Computed values

## Lu5N3O3 [Pmm2]
HLE16 results
remark: doubtful
hole mass (harmonic mean over directions): 1.638 m_e

## Bi2WO6 [C2/m]
r²SCAN results
remark: doubtful
hole mass (harmonic mean over directions): 1.976 m_e

## triclinic C$_{22}$H$_{12}$S$_{4}$ [P$\bar{1}$, #2], at 2 GPa
MS0 results
hole mass (harmonic mean over directions): 3.129 m_e

## NaAlSTe [I212121]
GGA-PBEsol results
remark: doubtful
hole mass (harmonic mean over directions): 0.504 m_e

## monoclinic C$_{7}$H$_{10}$O$_{5}$ [P2$_{1}$, #4], at 6 GPa
r²SCAN+D3(BJ) results
remark: doubtful
hole mass (harmonic mean over directions): 5.892 m_e

## alpha-GeSe, -0.75% uniaxial strain along [010]
rev-vdW-DF2 results
hole mass (harmonic mean over directions): 0.366 m_e
energy relative to the unstrained cell: 0.236 meV/atom
uniaxial stress, positive in tension: -0.370 GPa

## tetragonal Sn$_{2}$TiPbO$_{6}$ [P4mm, #99]
mBJ results
hole mass (harmonic mean over directions): 0.657 m_e

## MgPdO3 [P63/mmc]
GGA-PBEsol results
hole mass (harmonic mean over directions): 2.112 m_e